When CdLi2O12P4 (space group Pnma, no. 62) is calculated with HSE, the computed lowest direct bandgap is 6.73 eV and the computed band gap in the presence of spin-orbit coupling is 6.73 eV.

We ran HSE on NaCeGa4S8 (space group Fddd) and found that its computed lowest direct bandgap is 3.22 eV.

We ran HSE on B2CaO6Pd (space group R-3, no. 148) and found that its computed lowest direct bandgap is 3.55 eV and its computed band gap in the presence of spin-orbit coupling is 3.44 eV.

When C3H12BiCl3N6S3 (space group Cc) is calculated with HSE, the computed lowest direct bandgap is 4.08 eV, the computed band gap in the presence of spin-orbit coupling is 3.19 eV and the computed Eg^dir (with SOC) is 3.19 eV.

When KMnS2 (space group C2/c) is calculated with HSE, the computed lowest direct bandgap is 1.52 eV.

When O9P2Pb2V (space group P21/c, no. 14) is calculated with HSE, the computed lowest direct bandgap is 3.90 eV and the computed band gap in the presence of spin-orbit coupling is 3.88 eV.

When C48H26S2 (space group C2, no. 5) is calculated with r2SCAN+rVV10, the computed lowest direct bandgap is 2.16 eV.

We ran r2SCAN+rVV10 on Br6KRu (space group F-43m, no. 216) and found that its computed lowest direct bandgap is 0.05 eV.

When C16H10BrNO2 (space group P-1, no. 2) is calculated with HSE, the computed lowest direct bandgap is 3.30 eV and the computed band gap in the presence of spin-orbit coupling is 3.26 eV.

When CsF5Np (space group C2/c, no. 15) is calculated with r2SCAN+U, the computed lowest direct bandgap is 2.81 eV and the computed band gap in the presence of spin-orbit coupling is 2.69 eV.

When C10H13IO5S (space group P-1, no. 2) is calculated with r2SCAN+rVV10, the computed lowest direct bandgap is 2.86 eV and the computed band gap in the presence of spin-orbit coupling is 2.84 eV.

We ran HSE on NH4NiPO4·6H2O (space group Pmn21) and found that its computed lowest direct bandgap is 6.41 eV.

When AuCaO6Se2 (space group C2/c, no. 15) is calculated with HSE, the computed lowest direct bandgap is 2.36 eV and the computed band gap in the presence of spin-orbit coupling is 2.29 eV.

When C12H12N4 (space group C2/c, no. 15) is calculated with HSE, the computed lowest direct bandgap is 1.88 eV and the computed band gap in the presence of spin-orbit coupling is 1.88 eV.

When BiIrO8Y2 (space group Cmmm, no. 65) is calculated with HSE, the computed lowest direct bandgap is 2.29 eV.

When BrClHgO2Pb2 (space group Cm, no. 8) is calculated with r²SCAN, the computed lowest direct bandgap is 2.93 eV and the computed band gap in the presence of spin-orbit coupling is 2.42 eV.